Simulation summary

r2SCAN+rVV10 gives the band of the antisymmetric N-H stretch of NH2 bonded to Mo (mixed with the antisymmetric N-H stretch of weakly hydrogen-bonded NH2 bonded to Si; one mode per cell) at the reacting site after the step N-MoF5* + NH3 → N-MoF4(NH2)* + HF (earlier: MoF6 binds at N-H and loses F as HF; one surface proton had also moved) on β-Si3N4(0001) with NH2 and NH coverages of 6.0 and 6.0 nm⁻² (lateral cell size 1.5 nm²) (remark: such values missed their lab check in r2SCAN+rVV10; the product may have lower forms) an ω_harm of 3615 cm^-1 and a harmonic wavenumber after deuteration (H → D) of 2669 cm^-1.
r2SCAN+rVV10 predicts that the band of the Si-H stretch of SiH bonded to Ge and two Si (one mode per cell) at the reacting site after the step SiHCl3(g) → SiCl3* + H* (at the two atoms of one dimer (bare Si and bare Ge)) on bare Si(001)-2×1 (lateral cell size 2.4 nm²) (remark: the product may have lower forms) has an ω_harm of 2170 cm^-1, a ν_anh (Morse estimate) of 2090 cm^-1 and a harmonic wavenumber after deuteration (H → D) of 1561 cm^-1.
RPBE at r2SCAN's lattice predicts that the Al–Si complex (Al_{Y}–Si_{Y}) in bixbyite yttria (charge +1, C1 symmetry, local vibrational mode: the 3rd highest of 5, mainly a stretch of O-Si) (remark: its lab check passed, but had no case like this) has a harmonic vibrational wavenumber of 746 cm^-1.
r2SCAN meta-GGA predicts that the N–Sc complex (N_{O}–Sc_{Hf}) in polar orthorhombic hafnia (No. 29) (charge +3, at a 3-fold site of O, C1 symmetry, local vibrational mode: the highest of 2) (remark: its lab check passed, but had no case like this) has a harmonic vibrational wavenumber of 1117 cm^-1 and a harmonic vibrational frequency with the defect's ¹⁴N replaced by ¹⁵N of 1094 cm^-1.
r2SCAN+rVV10 gives a gain peak (mostly the O-H stretch of hydrogen-bonded OH bonded to Si) in the infrared difference spectrum (after less before, reacting groups only, field normal to the surface, 20 cm-1 line width) of the step O-MoCl3(OH)* + H2O → O-MoCl2(OH)2* + HCl (earlier: MoCl5 binds at O-H and loses Cl as HCl, then H2O replaces the grafted group's Cl with OH, releasing HCl) on (101)-oriented alpha-cristobalite SiO2 with 4.9 Q3 Si-OH surface sites per nm² (lateral cell size 1.6 nm²) (remark: such values missed their lab check in r2SCAN+rVV10; the product may have lower forms) an ω_harm of 3567 cm^-1.
r2SCAN+rVV10 predicts that the band of the bend of OH bonded to Ga and In (one mode per cell) at the reacting site after the step O-H* + O-HfCl3* → (O)2HfCl2* + HCl (earlier: HfCl4 binds at O-H and loses Cl as HCl) on a-InGaZnO4 with 6.9 surface OH sites per nm² (lateral cell size 1.2 nm²) (remark: such values missed their lab check in r2SCAN+rVV10; one small patch, and a learned potential made the glass; the product may have lower forms) has an ω_harm of 824 cm^-1 and a harmonic wavenumber after deuteration (H → D) of 648 cm^-1.
r2SCAN meta-GGA gives the P–S complex (P_{N}–S_{N}) in hexagonal gallium nitride (charge +1, C1 symmetry, local vibrational mode: the highest of 3, in a phonon gap) (remark: its lab check passed, but had no case like this) a harmonic vibrational wavenumber of 498 cm^-1.
r2SCAN+rVV10 gives the band of the rock of CH3 bonded to N (mixed with the rock of CH3 bonded to C; the higher in wavenumber of 2 such; 3 modes per cell) at the reacting site after the step N-H* + Hf(NEtMe)4 → N-Hf(NEtMe)3* + HNEtMe on (NH2 + H)/AlN(10-10) at full coverage (one NH2 atop each surface Al, one H atop each surface N) (lateral cell size 0.9 nm²) (remark: noisy force constants; the product may have lower forms) an intensity-weighted band center in the harmonic approximation of 1233 cm^-1.